{"compound": "reaction 3 Ir(Me-amd)(CO)2(g) + 10 SiH3Cl(g) → Ir3Si5(s) + 3 CH3CHNCH3(g) + 5 SiCl2(g) + 3 HCN(g) + 6 CO(g) + 33/2 H2(g)", "system": "Me-amd: N,N'-dimethylacetamidinate", "method": "rev-vdW-DF2", "remark": "this method missed its lab check, putting depositions too far uphill", "ΔE_el for the reaction [eV]": 10.01, "ΔG at 200 °C with each gas at 1 bar [eV]": -4.16, "ΔG at 300 °C with each gas at 1 bar [eV]": -6.73, "ΔG at 400 °C with each gas at 1 bar [eV]": -9.31}
{"compound": "reaction Ru(EtCp)2(g) + 28 O3(g) → Ru(s) + 14 CO2(g) + 9 H2(g) + 28 O2(g)", "method": "optB88-vdW//rev-vdW-DF2", "remark": "this method missed its lab check, putting depositions too far uphill", "ΔE_el for the reaction [eV]": -92.87, "ΔG at 200 °C with each gas at 1 bar [eV]": -108.30, "ΔG at 300 °C with each gas at 1 bar [eV]": -111.29, "ΔG at 400 °C with each gas at 1 bar [eV]": -114.24}
{"compound": "reaction MoF5(g) → 1/6 Mo(s) + 5/6 MoF6(g)", "method": "r2SCAN+rVV10//rev-vdW-DF2", "remark": "this method missed its lab check, putting depositions too far uphill", "ΔE_el for the reaction [eV]": -0.43, "ΔG at 200 °C with each gas at 1 bar [eV]": -0.06, "ΔG at 300 °C with each gas at 1 bar [eV]": 0.01, "ΔG at 400 °C with each gas at 1 bar [eV]": 0.08}
{"compound": "reaction 3 Al(CH3)3(g) + 1/2 [RhCl3]2(g) + 3/2 H2(g) → Rh(s) + 3 Al(CH3)2Cl(g) + 3 CH4(g)", "method": "RPBE//rev-vdW-DF2", "remark": "this method missed its lab check, putting depositions too far uphill", "ΔE_el for the reaction [eV]": -7.16, "ΔG at 200 °C with each gas at 1 bar [eV]": -7.31, "ΔG at 300 °C with each gas at 1 bar [eV]": -7.39, "ΔG at 400 °C with each gas at 1 bar [eV]": -7.46}
{"compound": "the reaction Co(Me-amd)2(g) + 4/3 AlH(CH3)2(g) → CoAl(s) + 1/3 AlH2(Me-amd)(g) + 5/3 CH3CN(g) + 13/6 C2H4(g) + 5/3 HCN(g) + 25/6 H2(g)", "system": "Me-amd: N,N'-dimethylacetamidinate", "method": "rev-vdW-DF2", "remark": "this method missed its lab check, putting depositions too far uphill", "ΔE_el for the reaction [eV]": 3.25, "ΔG at 200 °C with each gas at 1 bar [eV]": -2.30, "ΔG at 300 °C with each gas at 1 bar [eV]": -3.25, "ΔG at 400 °C with each gas at 1 bar [eV]": -4.20}
{"compound": "net deposition reaction 2Ru(CO)5(g) + 9SiH2Cl2(g) = Ru2Si3(s) + 6SiHCl3(g) + 10CO(g) + 6H2(g)", "method": "RPBE//rev-vdW-DF2", "remark": "this method missed its lab check, putting depositions too far uphill", "ΔE_el for the reaction [eV]": 3.34, "ΔG at 200 °C with each gas at 1 bar [eV]": -3.71, "ΔG at 300 °C with each gas at 1 bar [eV]": -5.03, "ΔG at 400 °C with each gas at 1 bar [eV]": -6.34}
{"compound": "the reaction Ir(Me-amd)(CO)2(g) → Ir(s) + CH3CHNCH3(g) + HCN(g) + 2 CO(g) + 1/2 H2(g)", "system": "Me-amd: N,N'-dimethylacetamidinate", "method": "optB88-vdW//rev-vdW-DF2", "remark": "this method missed its lab check, putting depositions too far uphill", "ΔE_el for the reaction [eV]": 3.03, "ΔG at 200 °C with each gas at 1 bar [eV]": 0.31, "ΔG at 300 °C with each gas at 1 bar [eV]": -0.18, "ΔG at 400 °C with each gas at 1 bar [eV]": -0.67}
{"compound": "the reaction Ru(acac)2(CO)2(g) → Ru(s) + 11/2 C(s) + 3 CO2(g) + 7/2 CH4(g)", "system": "acac: acetylacetonate", "method": "rev-vdW-DF2", "remark": "this method missed its lab check, putting depositions too far uphill", "ΔE_el for the reaction [eV]": -3.04, "ΔG at 200 °C with each gas at 1 bar [eV]": -6.67, "ΔG at 300 °C with each gas at 1 bar [eV]": -7.35, "ΔG at 400 °C with each gas at 1 bar [eV]": -8.02}
{"compound": "reaction RuCp2(g) + 1/3 Si3H8(g) → RuSi(s) + 2 CpH(g) + 1/3 H2(g)", "method": "optB88-vdW//rev-vdW-DF2", "remark": "this method missed its lab check, putting depositions too far uphill", "ΔE_el for the reaction [eV]": -1.24, "ΔG at 200 °C with each gas at 1 bar [eV]": -1.91, "ΔG at 300 °C with each gas at 1 bar [eV]": -2.07, "ΔG at 400 °C with each gas at 1 bar [eV]": -2.21}
{"compound": "the reaction Ir(acac)3(g) + AlH3(N(CH3)3)(g) → IrAl(s) + 6 C2H4(g) + 3 HCHO(g) + HCN(g) + 2 CO(g) + H2O(g)", "system": "acac: acetylacetonate", "method": "optB88-vdW//rev-vdW-DF2", "remark": "this method missed its lab check, putting depositions too far uphill", "ΔE_el for the reaction [eV]": 8.08, "ΔG at 200 °C with each gas at 1 bar [eV]": -1.23, "ΔG at 300 °C with each gas at 1 bar [eV]": -2.99, "ΔG at 400 °C with each gas at 1 bar [eV]": -4.74}
{"compound": "the reaction Al(CH3)3(g) + RuO4(g) → RuAl(s) + 3/2 C2H6(g) + 2 O2(g)", "method": "rev-vdW-DF2", "remark": "this method missed its lab check, putting depositions too far uphill", "ΔE_el for the reaction [eV]": 1.10, "ΔG at 200 °C with each gas at 1 bar [eV]": 0.50, "ΔG at 300 °C with each gas at 1 bar [eV]": 0.35, "ΔG at 400 °C with each gas at 1 bar [eV]": 0.22}
{"compound": "reaction Ni(CH2CHCH2)2(g) + 2 SiH3CH3(g) → NiSi2(s) + 2 CH3CHCH2(g) + H2(g) + 2 CH4(g)", "method": "RPBE//rev-vdW-DF2", "remark": "this method missed its lab check, putting depositions too far uphill", "ΔE_el for the reaction [eV]": -3.29, "ΔG at 200 °C with each gas at 1 bar [eV]": -4.20, "ΔG at 300 °C with each gas at 1 bar [eV]": -4.43, "ΔG at 400 °C with each gas at 1 bar [eV]": -4.66}
{"compound": "the reaction Ni(dmap)2(g) + 1/2 Si2Cl6(g) → NiSi(s) + CH3N(CH3)CH2C(CH3)O(g) + CH3NCH2(g) + 3/2 C2H2(g) + 3 HCl(g) + H2O(g)", "system": "dmap: 1-dimethylamino-2-propoxide", "method": "optB88-vdW//rev-vdW-DF2", "remark": "this method missed its lab check, putting depositions too far uphill", "ΔE_el for the reaction [eV]": 6.90, "ΔG at 200 °C with each gas at 1 bar [eV]": 1.39, "ΔG at 300 °C with each gas at 1 bar [eV]": 0.38, "ΔG at 400 °C with each gas at 1 bar [eV]": -0.62}
{"compound": "the reaction Rh(s) + RhF6(g) → 2 RhF3(s)", "method": "RPBE//rev-vdW-DF2", "remark": "this method missed its lab check, putting depositions too far uphill", "ΔE_el for the reaction [eV]": -2.43, "ΔG at 200 °C with each gas at 1 bar [eV]": -1.28, "ΔG at 300 °C with each gas at 1 bar [eV]": -1.06, "ΔG at 400 °C with each gas at 1 bar [eV]": -0.84}
{"compound": "reaction 2 MoOCl4(g) + 7 SiH2Cl2(g) → MoSi2(s) + MoO2Cl2(g) + 5 SiCl4(g) + 7 H2(g)", "method": "RPBE//rev-vdW-DF2", "remark": "this method missed its lab check, putting depositions too far uphill", "ΔE_el for the reaction [eV]": -4.56, "ΔG at 200 °C with each gas at 1 bar [eV]": -6.13, "ΔG at 300 °C with each gas at 1 bar [eV]": -6.39, "ΔG at 400 °C with each gas at 1 bar [eV]": -6.67}
{"compound": "reaction 3 Cu(P(CH3)3)Cp(g) + 4 Al(C2H5)3(g) → Cu3Al(s) + 3 AlCp(g) + 3 P(CH3)3(g) + 12 C2H4(g) + 6 H2(g)", "method": "rev-vdW-DF2", "remark": "this method missed its lab check, putting depositions too far uphill", "ΔE_el for the reaction [eV]": 10.97, "ΔG at 200 °C with each gas at 1 bar [eV]": -1.28, "ΔG at 300 °C with each gas at 1 bar [eV]": -3.43, "ΔG at 400 °C with each gas at 1 bar [eV]": -5.56}
{"compound": "reaction 31/2 [NiCl2]2(g) + 55/4 SiH4(g) → Ni31Si12(s) + 7/4 SiCl4(g) + 55 HCl(g)", "method": "RPBE//rev-vdW-DF2", "remark": "this method missed its lab check, putting depositions too far uphill", "ΔE_el for the reaction [eV]": -44.19, "ΔG at 200 °C with each gas at 1 bar [eV]": -55.71, "ΔG at 300 °C with each gas at 1 bar [eV]": -58.01, "ΔG at 400 °C with each gas at 1 bar [eV]": -60.34}
{"compound": "reaction Co(CH2CHCH2)(CO)3(g) + 4 SiH3Cl(g) → CoSi2(s) + CH3CHCH2(g) + 2 SiCl2(g) + 3 CO(g) + 11/2 H2(g)", "method": "RPBE//rev-vdW-DF2", "remark": "this method missed its lab check, putting depositions too far uphill", "ΔE_el for the reaction [eV]": 2.88, "ΔG at 200 °C with each gas at 1 bar [eV]": -1.44, "ΔG at 300 °C with each gas at 1 bar [eV]": -2.26, "ΔG at 400 °C with each gas at 1 bar [eV]": -3.08}
{"compound": "the reaction Ti(N(CH3)2)2Cl2(g) + 11/3 [Al(CH3)2Cl]2(g) + 9/2 H2(g) → Al3Ti(s) + 11/3 Al(CH3)Cl2(g) + 2/3 AlCl3(g) + 2 CH3NCH2(g) + 11 CH4(g)", "method": "optB88-vdW//rev-vdW-DF2", "remark": "this method missed its lab check, putting depositions too far uphill", "ΔE_el for the reaction [eV]": 1.43, "ΔG at 200 °C with each gas at 1 bar [eV]": -3.22, "ΔG at 300 °C with each gas at 1 bar [eV]": -4.24, "ΔG at 400 °C with each gas at 1 bar [eV]": -5.22}
{"compound": "the reaction Ti(CH3)2Cp2(g) + 4 SiHCl3(g) + 4 H2(g) → TiSi2(s) + 2 SiCl4(g) + 6 C2H4(g) + 4 HCl(g)", "method": "optB88-vdW//rev-vdW-DF2", "remark": "this method missed its lab check, putting depositions too far uphill", "ΔE_el for the reaction [eV]": 4.39, "ΔG at 200 °C with each gas at 1 bar [eV]": 2.30, "ΔG at 300 °C with each gas at 1 bar [eV]": 1.78, "ΔG at 400 °C with each gas at 1 bar [eV]": 1.28}